DFT results

crystal & system & method & remark & result \\
\hline
vacuum-separated Hf$_{0.5}$Zr$_{0.5}$O$_2$ (001) slab containing 2 cation layers and constructed from the monoclinic structure (space group P21/c) & alternating Hf/Zr layers, 2 substitution(s) of 2 F for one O per 27 Å² cell on each side & r2SCAN+rVV10 & not checked against measurements; the k-mesh can miss a band edge & electron affinity from the bulk band edge for the surface with the higher vacuum level 5.48 eV; electron affinity (EA) based on the bulk conduction band edge, on the side where the vacuum level is lower 5.37 eV \\
substrate-free HfO$_2$ film 8 cation layers thick, cut parallel to the (110) plane of the tetragonal P42/nmc crystal & 2 oxygen per 26 Å² of each face exchanged for 2 fluorine apiece, indices for lattice parameters 3.6, 3.6 and 5.2 Å & HSE06 on r2SCAN+rVV10 geometries & not checked against measurements; it may have no barrier to the lower form; only metastable; the k-mesh can miss a band edge & electron affinity from the bulk band edge for the surface with the higher vacuum level 2.73 eV; electron affinity (EA) based on the bulk conduction band edge, on the side where the vacuum level is lower 2.70 eV \\
a free-standing (111) film of 5 cation layers cut from monoclinic (P21/c) ZrO2 & with 4 HF taken up on each face per 49 Å² cell & r2SCAN+rVV10 & not checked against measurements; sensitive to the arrangement of H; the k-mesh can miss a band edge & χ (bulk CBM, two-surface average) 3.71 eV \\